DFT results

| Formula | Symmetry | System | Theory | Result |
|---|---|---|---|---|
| monoclinic Ga₃In₂Sb₅ | Cm | neutral vacant Sb site (site 5 of 5), supercell of 30 atoms | PBEsol+D3(BJ) | theoretical gap between filled and empty levels 0.000 eV |
| tetragonal GeSi₂ | I4̄m2 | neutral vacant Si site (next to 4 Ge), supercell of 30 atoms | PBEsol | theoretical gap between filled and empty levels 0.000 eV |
| trigonal As₂Ga₂InP | P3m1 | Cd at the In position, site fraction 1/4 | PBE+D3 | theoretical gap between filled and empty levels 0.000 eV |
| triclinic Al₆As₃PSb₂ | P1 | S at the As position (site 3 of 3), site fraction 1/6 | LDA | theoretical gap between filled and empty levels 0.000 eV |
| tetragonal InN₅Sc₃Y | I4mm | C at the N position (next to 2 Sc and 4 Y), site fraction 1/25 | PBEsol | theoretical gap between filled and empty levels 0.000 eV |
| monoclinic I₂MgO₆ | P2₁ | F at the O position (site 1 of 6), 8.33% F-doped | HSE03 | theoretical gap between filled and empty levels 1.654 eV; net spin moment of the cell 1 μB; largest spin moment on one atom 0.411 μB |
| orthorhombic SiSn | Pmma | Sb at the Si position, 25% Sb-doped | PBEsol | theoretical gap between filled and empty levels 0.000 eV |
| orthorhombic Li₄Mg₂SiSn | Cmm2 | Sb at the Sn position, site fraction 1/4 | PBEsol | theoretical gap between filled and empty levels 0.000 eV |